Simulation summary

compound  symmetry  case  method  remark  result
bare C54-TiSi2(001)  -  C atom (bonded to 3 H and Zn, and to Ti of the surface; one of 2 alike) of intact adsorbed ZnMe2, coverage 0.64 per nm²  r²SCAN+rVV10  the thin slab distorts; the surface is metastable, as it has a lower form  shortest C–H bond length 1.09 angstrom; longest C-H bond distance 1.11 angstrom; internuclear distance of the carbon-zinc bond 2.03 angstrom; distance from adsorbate C to the bonded surface Ti atom 2.55 angstrom; Δz above the uppermost heavy atom of the adsorbate-free surface 2.6 angstrom
one Y atom on substrate-free monolayer 1H-MoTe2 with an isolated O_Te point defect in the top Te sublayer  -  -  r²SCAN+rVV10  not checked against measurements; assumes that the spin changes freely; at its deepest site the atom has taken the place of one Mo, which it pushed off  Eb for penetration through the sheet, from the most stable site 2.88 eV
clean Pt(111)  -  Ti atom (in Cl2Ti; bonded to 2 Cl, and to 4 Pt of the surface) of the adsorbed product of the step TiCl3* → TiCl2* + Cl* (earlier: TiCl4 dissociates at its bond to Cl), surface concentration Γ = 0.94 nm⁻²  PBEsol ΔSCF on r²SCAN+rVV10 geometries  its lab check passed, but had no case like this; the program warned about the relaxation's electronic state; its calibration, in a metal, may not carry over; the product may have lower forms; less sure for a transition metal in a compound  BE(Ti 2p3/2) relative to the Fermi edge with single-line experimental calibration 455.05 eV
Co(CH2CHCH)(CO)3 adsorbed on Co/Si-terminated CoSi2(110)  -  -  r²SCAN+rVV10//rev-vdW-DF2  the same calculation in rev-vdW-DF2 missed its lab check  E_f (vs. Co(s), CH4(g), H2O(g), H2(g)) 8.11 eV
substitutional La on the Cu site in amorphous Cu50Ta50  -  avg. over sites  DFT (r2SCAN)  a learned potential made the glass  Bader effective charge of La, positive for electron loss 0.73 e; atoms-in-molecules (AIM) volume of La 19.8 Å3; La magmom 0 Bohr magnetons; nearest-neighbor distance of La 2.65 angstrom
Al  #225  randomly distributed substitutional As on Al sites, 12.0 defects per 100 lattice sites  r²SCAN on PBEsol geometries  -  density of states at the Fermi level 0.38 states/(eV atom)
Ti3SiC2  #194  Mg interstitial migration  optB86b-vdW on r²SCAN geometries  not checked against measurements; a lower, disordered structure isn't counted  migration energy in the (001) plane 0.10 eV; transition-state solution energy of Mg, highest saddle, vs. elemental bulk Mg 2.77 eV
monoclinic HfO2  P21/c  interstitial Mg, charge +2, no free-carrier scattering, 1e20 defects/cm³, axes a < b < c  r²SCAN + T-matrix and Boltzmann transport  this method missed its lab check on dopants that give free carriers; the defect's scattering is probably a little low; the host's anharmonic force constants fit less well than usual  lattice thermal conductivity κ_lat in the [100] direction at 300 K 10.9 W/(m·K); κph (∥ b, T = 300 K) 11.8 W/(m·K); phonon thermal conductivity normal to the (001) plane at 300 K 9.31 W/(m·K)
Ge(111), with one H on each top Ge atom, after adsorbing 2.4 HCl per nm²  -  1.25 nm² cell  r²SCAN+rVV10  a rebuilt layer, which a real surface needn't reach; from a provisional projection  mean Cl-Ge ICOHP for added Cl bonded to 1 Ge -5.94 eV; mean BO(Cl–Ge) by ICOBI, added Cl bonded to 1 Ge 0.85
O vacancy near the interface of SiO2 on Si0.75Ge0.25(001) strained to Si  -  5.7 Å into the amorphous SiO2 from interface 1, total charge 0, reaction: Si-Si + NH3 → Si-NH2 + H-Si  HISS  one path at one site in one model; an end point may not be fully relaxed; may include a change elsewhere in the stack; not checked against measurements  reverse barrier 2.44 eV
PdAl  P213  interstitial N next to a vacancy of Al  DFT-PBEsol  not checked against measurements  E_f − E_f,min for N sites, Pd-rich limit bounded by zero native defect formation energy 0.59 eV; E_f − E_f,min for N sites, Al-rich limit bounded by zero native defect formation energy 2.43 eV; formation energy above that of the most favorable N site, for chemical potentials at the middle of their allowed range 1.39 eV
clean Mo(110)  -  intact adsorbed Hf(MeCp)2Me(OMe), surface concentration Γ = 0.65 nm⁻²  r²SCAN on r²SCAN+rVV10 geometries  partly dissociated, with a bond stretched by over 18%; at best metastable, as a reacted form is lower  work function Φ of the adsorbate/substrate system 3.10 eV
amorphous In-Ga-Zn oxide (In:Ga:Zn = 4:1:1)  -  In atom (bonded to 5 O; to 6 O without the defect; 3.47 Å from the defect) at interstitial H (charge -1; as H on metal; nearest metals Zn at 1.7 Å, In at 1.9 Å, In at 3.1 Å, Zn at 3.2 Å and In at 3.2 Å)  HSE06 on r²SCAN geometries  such values missed their lab check, which had only other elements; a learned potential made the glass; usually not the lowest form at this charge  ¹¹⁵In quadrupolar coupling constant C_Q 252 MHz
amorphous In-Ga-Zn-O (In:Ga:Zn = 1:2:1)  -  O atom (bonded to 1 In, 1 Ga and 1 Zn; 2.92 Å from the defect) at an O vacancy holding one H (charge +1; as H on metal; the missing O was bonded to 1 In and 2 Ga; nearest metals Ga at 1.8 Å, In at 2.3 Å, Zn at 2.8 Å, Zn at 2.8 Å and Zn at 3.1 Å)  DFT (r2SCAN)  such values missed their lab check; a learned potential made the glass  C_Q(¹⁷O) 3.77 MHz; EFG tensor asymmetry 0.70
reaction CH3OH* → CH3* + OH* on Ir(111) precovered with 1.9 (MeCp) per nm²  -  1.61 nm² of surface per periodic cell  RPBE//rev-vdW-DF2  not checked against measurements  ΔE of reaction with adsorbates at infinite separation 0.14 eV
non-crystalline HfOF2  -  reaction Hf* + pyridine(g) → Hf(py)* (py = pyridine) at a top Hf atom (originally bonded to 6 F), simulation cell with a 1.39 nm² cross-section parallel to the surface  r²SCAN+rVV10  not checked against measurements; a state may be metastable; one site of one small amorphous model  ΔE of ligand uptake -1.39 eV
clean rutile TiO2(110)  -  C atom (in C2H5Zn; bonded to 2 H, C and Zn) of the adsorbed product of the step ZnEt2 → ZnEt* + Et*, surface concentration Γ = 0.87 nm⁻²  PBEsol ΔSCF on r²SCAN+rVV10 geometries  its lab check passed, but had no case like this; the product may have lower forms  binding energy Eb of the carbon 1s level with respect to the vacuum level of the surface without adsorbates (calibrated to one measured line) 289.56 eV
GaN(10-10), with one F on each top Ga and one H on each top N, after replacing 6.1 N per nm² by 3 F each  -  reaction N(surface) + 3 HF(g) → 3 F(surface) + NH3(g), 0.99 nm² cell  rev-vdW-DF2//r²SCAN+rVV10  not checked against measurements  mean energy of reaction for building up this coverage from zero -1.54 eV; mean differential reaction energy over the coverage step from 4.1 per nm² to this coverage -2.01 eV
TaF5 adsorbed on Si-terminated TaSi2(10-12) precovered with 7.9 Cl per nm²  -  1.53 nm² cell  RPBE//rev-vdW-DF2  the same calculation in rev-vdW-DF2 missed its lab check on clean surfaces; the surface itself rearranges; the layer rearranges into a lower form than its reference; may include a further rebuilding of the surface  chemisorption or physisorption energy (negative if bound) 0.28 eV
aluminum nitride (AlN)  -  Be-Si pair (BeAl–SiAl), charge state 0  DFT (r2SCAN)  such values missed their lab check, which had only other elements  initial-state Al 2p core-level shift (CLS) in binding energy vs. pristine bulk, mean over 3 atoms 2.6 Å from the defect centre 0.04 eV; defect-induced change in the 2p binding energy of one aluminum atom 3.4 Å from the center of the defect (initial-state model, relative to the perfect crystal) -0.18 eV; initial-state Al 2p core-level shift (CLS) in binding energy vs. pristine bulk, mean over 2 atoms 4.0 Å from the defect centre -0.20 eV; defect-induced change in the 2p binding energy of one aluminum atom 4.1 Å from the center of the defect (initial-state model, relative to the perfect crystal) 0.25 eV; defect-induced change in the 2p binding energy of one aluminum atom 4.6 Å from the center of the defect (initial-state model, relative to the perfect crystal) -0.12 eV
reaction Al(N(CH3)2)I* → AlI* + N(CH3)2* on Al/Cu-terminated η2-CuAl(001) (axes b < c < a)  -  -  harmonic transition-state theory on r²SCAN+rVV10//rev-vdW-DF2  the same calculation in rev-vdW-DF2 missed its lab check on barriers; a lower path, on which other bonds change too, may exist  lg(k_fwd/s⁻¹) at 200 °C -2.2; lg(k_fwd/s⁻¹) at 300 °C 0.6; lg(k_fwd/s⁻¹) at 400 °C 2.5; log10(k_rev/s⁻¹) at 300 °C, per site at unit coverages 6.5
solid C7H20BNOSi (SMILES [BH3-][N+]1([Si](C)(C)C)CCOCC1)  -  P21/c molecular crystal with 4 formula units in the primitive unit cell  r²SCAN+rVV10//rev-vdW-DF2  the same calculation in rev-vdW-DF2 missed its lab check on differences between like compounds; melting and decomposition are ignored  common logarithm of the equilibrium vapor pressure in Pa at 25 °C -1.8; common logarithm of the equilibrium vapor pressure in Pa at 75 °C 0.7; common logarithm of the equilibrium vapor pressure in Pa at 125 °C 2.6; common logarithm of the equilibrium vapor pressure in Pa at 175 °C 4.1; subl. temp. (VP = 1 mmHg) 384 K
H3O⁺-assisted cleavage of the Ga–O bond by HF in water for the GaCl2(H2O)-OGa(OH)2(H2O) cluster model of Ga2O3  -  3 extra explicit H2O, [preassociated etchant] = 1 M, via initial coordination of the entering group to the metal  ωB97M-V/C-PCM//B3LYP-D4  this method missed its lab check; includes the metal's uptake of water; the metal may hold too few waters; forms with a further bridge, which can be much lower, were left out  ΔGRC relative to isolated reactants (T = 25 °C) -47.4 kJ mol⁻¹; relative Gibbs energy of TS1 (Ga-F formation, 25 °C, separated reactants taken as zero) -37.5 kJ mol⁻¹; Gibbs energy with respect to the infinitely separated reactants of the intermediate with the bond intact and a new group other than water coordinated to the metal at 25 °C -61.9 kJ mol⁻¹; free energy of the product complex with respect to the isolated reactants at 25 °C -52.5 kJ mol⁻¹
clean Cu(111)  -  surface Cu atom (bonded to 9 Cu, and to Si of the adsorbate; level with the adsorbate-free surface's top heavy atom) beside reacted SiH2Br2 (split into BrH2Si (on Cu) and Br (on Cu)), surface concentration Γ = 1.14 nm⁻²  RPBE ΔSCF on r²SCAN+rVV10 geometries  its lab check passed, but had no case like this; other products may be lower  BE(Cu 2p3/2) relative to the Fermi edge with single-line experimental calibration 933.07 eV; Cu 2p3/2 chemical shift referenced to the substrate's own Cu 2p3/2 line 0.26 eV
amorphous In-Ga-Zn-O (In:Ga:Zn = 1:3:6)  -  hydroxyl's H at interstitial H (charge +1)  HSE06 on r²SCAN geometries  such values missed their lab check, which had only other elements; a learned potential made the glass; some sites aren't minima in HSE06; some sites include a lasting rearrangement of the glass  unsigned quadrupolar coupling C_Q of the ²H nucleus, average of 31 sites 0.228 MHz; min. absolute ²H QCC (C_Q, 31 sites) 0.136 MHz; ²H C_Q magnitude (max. of 31 sites) 0.308 MHz; 1σ width of the distribution of ²H quadrupolar coupling (C_Q) magnitudes over 31 sites 0.052 MHz; site-averaged ²H NMR quadrupolar coupling magnitude C_Q (7 sites whose oxygen is bonded to 1 gallium and 1 zinc neighbours) 0.232 MHz; site-averaged ²H NMR quadrupolar coupling magnitude C_Q (3 sites whose oxygen is bonded to 1 gallium and 2 zinc neighbours) 0.252 MHz
surface step Si3H8(ads) → SiH3SiH2(ads) + SiH3(ads) on Ni/Si-terminated NiSi(111) with a preadsorbed acac coverage of 1.9 nm⁻²  -  1.54 nm² cell, acac: acetylacetonate  optB88-vdW//rev-vdW-DF2  the same calculation in rev-vdW-DF2 missed its lab check on clean surfaces' barriers; the surface itself rearranges; only an estimate, as no saddle converged; the clean surface's cell may differ in width  change in apparent activation energy relative to the clean surface, both measured from the gas phase 0.24 eV
monoclinic Ga2O3  -  Te at the O position (TeO), charge +1, spin 1/2, on the O site with 3 Ga at a mean 1.91 Å, about Cs symmetry, nucleus: Ga with 5 O at 1.90 to 2.14 Å and 1 Te at 2.53 Å, 2.53 Å from the atom with the most spin, mean of 2 alike  r²SCAN on HSE06 geometries  this charge is never the stable one  CQ(⁶⁹Ga) -20.7 MHz; ∫(ρ↑ − ρ↓) dV over the atom's Voronoi cell 0.016 electrons
the gas-phase ligand exchange WO(CH3)F3 + Al(CH3)3 → WO(CH3)2F2 + Al(CH3)2F  -  -  PBE0-D3(BJ)//ωB97X-D3(BJ)  not checked against measurements  molar reaction enthalpy ΔrH at T = 298 K -52.5 kJ mol⁻¹
aqueous conversion of [Cr(NH3)(H2O)5]²⁺ (octahedral, quintet) to [Cr(NH3)(H2O)4]²⁺ (square pyramidal, quintet)  -  water gained or lost referenced to the liquid  r²SCAN-D4/SMD//B3LYP-D4 with no outer waters  not checked against measurements  standard Gibbs free energy change at 25 °C -1.3 kJ mol⁻¹
reduced-density amorphous InGaZnO4 (ρ = 5.24 g cm⁻³)  -  H atom (neighbours Ga at 1.61 Å (which has 3 O); nearest O at 2.77 and 2.77 Å) at an O vacancy holding one H (charge 0; as H on metal; the missing O was bonded to 2 In and 1 Ga; nearest metals Ga at 1.9 Å, In at 2.3 Å, In at 2.4 Å, In at 2.9 Å and Ga at 3.2 Å)  DFT (r2SCAN)  not checked against measurements; a learned potential made the glass; this form is never the stable one in HSE06  ¹H isotropic hyperfine parameter a 40.6 MHz; ¹H A-tensor principal value (smallest by absolute value) 36.8 MHz; principal value of A(¹H) with the second-largest magnitude 38.0 MHz; largest-magnitude principal value of the ¹H hyperfine tensor 46.8 MHz
reaction Cu(CF3C(O)CC(CF3)O)(vtms)* → Cu(vtms)* + CF3C(O)CC(CF3)O* on Al/Cu-terminated θ-CuAl2(101)  -  vtms: vinyltrimethylsilane, SiC5H12  harmonic transition-state theory on rev-vdW-DF2  this method missed its lab check on barriers; a bond is so stretched that an adsorbate may be little more than its pieces; the saddle has no imaginary mode on a rigid slab  lg(k_fwd/s⁻¹) at 200 °C 11.8; lg(k_fwd/s⁻¹) at 300 °C 11.8; lg(k_fwd/s⁻¹) at 400 °C 11.9
gaseous ZnEtPh  -  name: ethyl(phenyl)zinc  binary-encounter-Bethe (BEB) theory on G0W0 levels//ωB97X-D3(BJ)  this method missed its lab check  total electron ionization (EI) cross-section maximum 23.4 Å²